Simulation summary

| formula | symmetry | system | functional | remark | result |
|---|---|---|---|---|---|
| In2Al2SbAs3 | Cm | - | r2SCAN+SOC | - | V/N 27.0 Å³/atom |
| HfTiMoZn | P4mm | - | r2SCAN | - | V/N 17.0 Å³/atom |
| CuRh2 | P-3m1 | at the lattice parameters of IrRh2 | r2SCAN | - | basal-plane resistivity scaling figure of merit (ρ_0λ) 5.624 10⁻¹⁶ Ω m²; ρλ along the c-axis 7.257 10⁻¹⁶ Ω m² |
| SrZnSbH | P3m1 | - | MACE-MPA-0 (machine-learned potential) | - | lowest q = 0 optical phonon frequency ν_opt (minus sign if imaginary) 105.6 cm-1 |
| LaY4Si2O12 | C2/m | - | WC | - | electronic density of states near the Fermi level (within about 0.4 eV) 0.561 states/eV per atom |
| AgHg2AlSe4 | I-42m | - | CAM-B3LYP | - | calculated minimum direct band gap 3.311 eV |
| Ta3WN4 | P-6m2 | - | SCAN | - | electronic density of states near the Fermi level (within about 0.2 eV) 0.274 states/eV per atom |
| Y3Ru2Pt | P4/mmm | at the lattice parameters of Y3Ru2Ni | PBEsol+DMFT | - | maximum long-time d-shell magnetic moment in the paramagnetic phase 0.015 Bohr magnetons; largest unscreened (instantaneous) d-shell local moment 1.435 Bohr magnetons; mass enhancement factor 1.078 |
| SrAgAsO4 | Cmcm | - | Hartree-Fock | - | Hill shear modulus 32.78 GPa; Young's modulus E in the Hill approximation 85.43 GPa; polycrystalline Poisson's ratio ν (Hill average) 0.303; longitudinal wave velocity of the polycrystalline aggregate 4.839 km s⁻¹; isotropic aggregate V_S 2.573 km s⁻¹; θ_D from the mean sound velocity 339.5 K |
| LZC (Li2ZrCl6) | R-3 | - | rVV10 | - | c13 7.45 GPa; c33 28.31 GPa; c44 6.01 GPa; polycrystalline Poisson's ratio ν (Hill average) 0.271 |
| Be2Zn3S2Se3 | R3m | - | HSE06 | doubtful: it includes the strain energy of another functional's geometry | formation energy -0.89 eV per atom |
| La2TiTe | R-3m | at the lattice parameters of La2IrTe | PBEsol+DMFT | - | maximum long-time d-shell magnetic moment in the paramagnetic phase 1.577 Bohr magnetons; largest unscreened (instantaneous) d-shell local moment 2.092 Bohr magnetons; mass enhancement factor 2.555 |